We ran r²SCAN+D3(BJ) on an Au_Hg center in montroydite (HgO) (substitution level 1/16) and found that its net spin moment of the cell is 1 μB and its largest spin moment on one atom is 0.369 μB. We ran LDA on an As_Te center (site 1 of 4) in rhombohedral Cd7Se3Te4 [R3m, #160] (substitution level 1/12) (remark: doubtful) and found that its net spin moment of the cell is 0.000 μB and its largest spin moment on one atom is 0.000 μB. When a Sc_Cu center in chalcopyrite CuInTe2 (substitution level 1/8) is calculated with mBEEF (remark: doubtful: the moment doesn't fit the electron count, so bands are partly filled on this k-mesh), the net spin moment of the cell is 0.686 μB and the largest spin moment on one atom is 0.295 μB. When an In_Hg center in spinel HgCr2O4 (substitution level 1/4) is calculated with GAM (remark: doubtful: the moment doesn't fit the electron count, so bands are partly filled on this k-mesh), the net spin moment of the cell is 24.71 μB and the largest spin moment on one atom is 3.106 μB. When a F_N center (site 1 of 3) in rhombohedral Ti4CrC2N3 [R3m, #160] (substitution level 1/12) is calculated with HSE06 (remark: doubtful), the net spin moment of the cell is 9.137 μB. We ran PBEsol on a neutral V_Y center (site 2 of 2) in trigonal La3Y2LuO9 [P3m1, #156] (calculated in a cell of 45 atoms) and found that its net spin moment of the cell is 3 μB and its largest spin moment on one atom is 0.238 μB. When a neutral V_As center in orthorhombic AlB2PAs2 [Imm2, #44] (calculated in a cell of 30 atoms) is calculated with r²SCAN+rVV10, the net spin moment of the cell is 1 μB and the largest spin moment on one atom is 0.227 μB. We ran SCAN on a neutral V_Sn center in tetragonal HfSnO4 [I-4m2, #119] (calculated in a cell of 30 atoms) and found that its net spin moment of the cell is 4 μB and its largest spin moment on one atom is 0.648 μB.